First-principles data

Calculations on the (100) surface plane of CoPtGeSi (P21) (4.8 Å film) with DFT (PBEsol) yield a DOS within ~0.2 eV of EF of 0.776 states/eV per atom. With DFT (PBE), we obtain for the (100) surface of SiWO4 (Cmmm) (9.5 Å film) a DOS within ~0.2 eV of EF of 0.115 states/eV per atom. Calculations on the (11-20) surface of HfNbCN (R3m) (7.9 Å film) with r2SCAN+rVV10 (remark: doubtful) yield a DOS within ~0.2 eV of EF of 0.375 states/eV per atom. With DFT (PBE), we obtain for the (110) surface plane of AuIn4 (Ccce) (8.6 Å film) a DOS within ~0.2 eV of EF of 0.422 states/eV per atom. With DFT (PBEsol), we obtain for the (100) surface of WFeCo2P2 (Pmn21) (7.2 Å film) a DOS within ~0.2 eV of EF of 1.025 states/eV per atom, a degree of spin polarisation around EF of -17.69 % and a max. atomic spin moment ms of 1.786 Bohr magnetons. Calculations on fluorite-type PtSn2 with DFT-LDA yield a DOS within ~0.2 eV of EF of 0.339 states/eV per atom and an average vF of 8.917 10⁵ m/s. With DFT (r2SCAN), we obtain for NiCu2 (Immm) (remark: doubtful) a DOS within ~0.2 eV of EF of 0.517 states/eV per atom. With DFT (PBE), we obtain for the (010) surface plane of Ni2GeSi (Pmc21) (5.8 Å film) a DOS within ~0.2 eV of EF of 0.649 states/eV per atom.